Calculated properties

* Sr2Ag3Sn [Cm]: r²SCAN wavelength (dip in reflectance) 660 nm, reflectance (dip in reflectance) 53 %
* Ca2Zn4In3Al intermetallic [P-4m2]: r²SCAN wavelength (dip in reflectance) 480 nm, reflectance (dip in reflectance) 54 %
* Na2RhP2 (sodium rhodium phosphide) [P4/mbm]: r²SCAN wavelength (dip in reflectance) 700 nm, reflectance (dip in reflectance) 21 %
* La4Al3O10 [I4/mmm]: r²SCAN wavelength (dip in reflectance) 570 nm, reflectance (dip in reflectance) 10 %
* NiPdZn4 [C2/m]: r²SCAN wavelength (dip in reflectance) 440 nm, reflectance (dip in reflectance) 53 %
* MgCo2Al9 intermetallic [P6/mmm]: r²SCAN wavelength (dip in reflectance) 700 nm, reflectance (dip in reflectance) 51 %
* Sc4GeSbTe2 [P2/m]: r²SCAN wavelength (dip in reflectance) 480 nm, reflectance (dip in reflectance) 36 %
* RuAgSn4 intermetallic [I4/mcm]: r²SCAN wavelength (dip in reflectance) 690 nm, reflectance (dip in reflectance) 52 %
* SrAu5Si2 (strontium gold silicide) [Immm]: r²SCAN wavelength (dip in reflectance) 430 nm, reflectance (dip in reflectance) 43 %
* BaCd intermetallic [Pm-3m]: r²SCAN wavelength (dip in reflectance) 680 nm, reflectance (dip in reflectance) 47 %
* Ca2Ag4GaAl3 intermetallic [P-4m2]: r²SCAN wavelength (dip in reflectance) 740 nm, reflectance (dip in reflectance) 73 %
* Sc6Pd5Si (scandium palladium silicide) [Cmmm]: r²SCAN wavelength (dip in reflectance) 430 nm, reflectance (dip in reflectance) 26 %
* Ti3RhN (titanium rhodium nitride) [Pm-3m]: r²SCAN wavelength (dip in reflectance) 460 nm, reflectance (dip in reflectance) 46 %
* Zr4C2PS [P-6m2]: r²SCAN wavelength (dip in reflectance) 540 nm, reflectance (dip in reflectance) 37 %
* CaCu2GaSi (calcium copper gallium silicide) [Imm2]: r²SCAN wavelength (dip in reflectance) 630 nm, reflectance (dip in reflectance) 48 %
* MgPdAuIn intermetallic [F-43m]: r²SCAN wavelength (dip in reflectance) 570 nm, reflectance (dip in reflectance) 34 %